First-principles data

LAK on r2SCAN geometries gives an O atom (bonded to 2 Ga and 2 Zn; to 2 Ga and 1 Zn without the defect; 2.84 Å from the defect) at interstitial H (charge -1; as a hydroxyl; nearest metals Zn at 2.5 Å, Ga at 2.6 Å, Ga at 2.6 Å, Zn at 2.7 Å and Zn at 2.9 Å) in Ga-Zn-O in the amorphous phase (Ga:Zn at. ratio 1:1) (remark: such values missed their lab check; a learned potential made the glass; metals trap two of the electrons) a ¹⁷O NMR quadrupolar coupling parameter C_Q of 2.07 MHz.
LAK on r2SCAN geometries gives an O atom (bonded to 3 Ga; 2.65 Å from the defect) at an O vacancy (charge 0; the missing O was bonded to 1 In, 2 Ga and 1 Zn; nearest metals Ga at 1.5 Å, Zn at 1.7 Å, Ga at 2.3 Å, In at 2.3 Å and Ga at 3.5 Å) in amorphous InGaZnO_x (In/Ga/Zn molar ratio 1/4/1) (remark: such values missed their lab check; a learned potential made the glass) a ¹⁷O NMR quadrupolar coupling parameter C_Q of 4.38 MHz.
r2SCAN meta-GGA predicts that an O atom (bonded to 4 In at 2.18 to 2.31 Å) in amorphous In-Ga oxide (In:Ga = 1:2) (defect-free, quenched sample 8) (remark: such values missed their lab check; a learned potential made the glass) has a ¹⁷O NMR quadrupolar coupling parameter C_Q of 4.69 MHz and an asymmetry ηQ of the quadrupole coupling tensor of 0.17.
HSE06 on r2SCAN geometries predicts that an O atom (bonded to 1 Ga and 3 Zn at 1.86 to 2.12 Å) in Ga-Zn-O in the amorphous phase (Ga:Zn at. ratio 1:2) (pristine, quenched model 3) (remark: such values missed their lab check; a learned potential made the glass) has a ¹⁷O NMR quadrupolar coupling parameter C_Q of 3.07 MHz.
LAK on r2SCAN geometries predicts that an O atom (bonded to 1 In, 1 Ga and 1 Zn; 2.80 Å from the defect) at interstitial H (charge -1; as a hydroxyl; nearest metals Zn at 2.4 Å, Zn at 2.4 Å, Ga at 2.8 Å, In at 2.9 Å and Ga at 3.0 Å) in amorphous InGaZnO_x (In/Ga/Zn molar ratio 2/1/1) (remark: such values missed their lab check; a learned potential made the glass; it may ionize in a larger cell; metals trap two of the electrons, and in HSE06 such forms are almost never as stable as charge +1) has a ¹⁷O NMR quadrupolar coupling parameter C_Q of 4.96 MHz.
HSE06 on r2SCAN geometries gives an O atom (neighbours Zn at 1.96 Å (which has 4 O), In at 2.06 Å (5 O), In at 2.10 Å (5 O); 2.63 Å from the defect) at an O vacancy (charge 0; the missing O was bonded to 2 Ga and 1 Zn; nearest metals Ga at 1.5 Å, Zn at 1.8 Å, In at 2.5 Å, Ga at 3.0 Å and Zn at 3.2 Å) in amorphous InGaZnO_x (In/Ga/Zn molar ratio 2/3/1) (remark: such values missed their lab check; a learned potential made the glass) a ¹⁷O NMR quadrupolar coupling parameter C_Q of 4.65 MHz and an asymmetry ηQ of the quadrupole coupling tensor of 0.75.
r2SCAN meta-GGA gives an O atom (bonded to 2 In and 1 Ga at 1.90 to 2.05 Å) in amorphous In-Ga oxide (In:Ga = 1:1) (defect-free, quenched sample 7) (remark: such values missed their lab check; a learned potential made the glass) a ¹⁷O NMR quadrupolar coupling parameter C_Q of 2.03 MHz and an asymmetry ηQ of the quadrupole coupling tensor of 0.28.
HSE06 on r2SCAN geometries gives an O atom (bonded to 4 In; 3.06 Å from the defect) at an O vacancy (charge 0; the missing O was bonded to 4 In; nearest metals In at 1.9 Å, In at 2.3 Å, In at 2.5 Å, In at 2.7 Å and Zn at 3.1 Å) in In-Zn-O in the amorphous phase (In:Zn at. ratio 5:1) (remark: such values missed their lab check; a learned potential made the glass; it may ionize in a larger cell) a ¹⁷O NMR quadrupolar coupling parameter C_Q of 2.25 MHz.
HSE06 on r2SCAN geometries gives an O atom (bonded to 1 In and 3 Zn; 2.49 Å from the defect) at interstitial H (charge -1; as a hydroxyl; nearest metals Zn at 2.4 Å, Zn at 2.5 Å, Zn at 2.5 Å, Zn at 2.6 Å and In at 3.0 Å) in In-Zn-O in the amorphous phase (In:Zn at. ratio 2:1) (remark: such values missed their lab check; a learned potential made the glass; it may ionize in a larger cell; metals trap two of the electrons, and in HSE06 such forms are almost never as stable as charge +1; the sign means little, as η is near 1) a ¹⁷O NMR quadrupolar coupling parameter C_Q of -2.92 MHz.
HSE06 on r2SCAN geometries gives an O atom (bonded to 2 In and 2 Zn at 1.98 to 2.13 Å) in amorphous InGaZnO_x (In/Ga/Zn molar ratio 2/1/3) (pristine, quenched model 6) (remark: such values missed their lab check; a learned potential made the glass) a ¹⁷O NMR quadrupolar coupling parameter C_Q of -2.95 MHz.
LAK on r2SCAN geometries predicts that an O atom (of a hydroxyl; neighbours Zn at 2.10 Å (which has 5 O), In at 2.16 Å (6 O), In at 2.23 Å (5 O); H at 0.977 Å; 0.98 Å from the defect) at interstitial H (charge +1; as a hydroxyl; nearest metals Zn at 2.4 Å, Zn at 2.5 Å, Zn at 2.5 Å, In at 2.6 Å and In at 2.7 Å) in amorphous InGaZnO_x (In/Ga/Zn molar ratio 5/1/3) (remark: such values missed their lab check; a learned potential made the glass; the structure isn't a minimum in HSE06; includes a lasting rearrangement of the glass) has a ¹⁷O NMR quadrupolar coupling parameter C_Q of -6.39 MHz and an asymmetry ηQ of the quadrupole coupling tensor of 0.24.
HSE06 on r2SCAN geometries predicts that an O atom (bonded to 4 In at 2.13 to 2.28 Å) (the higher in coupling of 2 such) in amorphous In2O3 (pristine, quenched model 7) (remark: such values missed their lab check; a learned potential made the glass) has a ¹⁷O NMR quadrupolar coupling parameter C_Q of 1.38 MHz.
r2SCAN meta-GGA gives an O atom (bonded to 2 In and 1 Ga; 2.87 Å from the defect) (the higher in coupling of 2 such) at interstitial H (charge -1; as H on metal; nearest metals Ga at 1.6 Å, In at 2.1 Å, In at 2.6 Å, In at 3.2 Å and In at 3.5 Å) in amorphous In-Ga oxide (In:Ga = 2:1) (remark: such values missed their lab check; a learned potential made the glass; usually not the lowest form at this charge) a ¹⁷O NMR quadrupolar coupling parameter C_Q of 5.24 MHz and an asymmetry ηQ of the quadrupole coupling tensor of 0.77.
HSE06 on r2SCAN geometries predicts that an O atom (bonded to 3 In and 1 Zn; 3.14 Å from the defect) at interstitial H (charge -1; as H on metal; nearest metals In at 1.9 Å, In at 2.0 Å, Zn at 2.7 Å, Ga at 2.9 Å and In at 3.4 Å) in amorphous InGaZnO_x (In/Ga/Zn molar ratio 3/1/1) (remark: such values missed their lab check; a learned potential made the glass; usually not the lowest form at this charge) has a ¹⁷O NMR quadrupolar coupling parameter C_Q of -1.63 MHz.
LAK on r2SCAN geometries gives an O atom (bonded to 3 In; 3.57 Å from the defect) at an O vacancy holding one H (charge +1; as H on metal; the missing O was bonded to 2 In and 1 Ga; nearest metals In at 1.8 Å, In at 2.2 Å, Ga at 2.8 Å, In at 3.2 Å and In at 3.6 Å) in amorphous InGaZnO_x (In/Ga/Zn molar ratio 10/1/1) (remark: such values missed their lab check; a learned potential made the glass) a ¹⁷O NMR quadrupolar coupling parameter C_Q of 4.59 MHz.
LAK on r2SCAN geometries gives an O atom (bonded to 3 Zn; 2.60 Å from the defect) at interstitial H (charge -1; as H on metal; nearest metals Zn at 1.7 Å, Zn at 1.7 Å, Zn at 2.9 Å, Zn at 3.1 Å and Zn at 3.2 Å) in amorphous In-Zn oxide (In:Zn = 1:5) (remark: such values missed their lab check; a learned potential made the glass; usually not the lowest form at this charge) a ¹⁷O NMR quadrupolar coupling parameter C_Q of 4.22 MHz.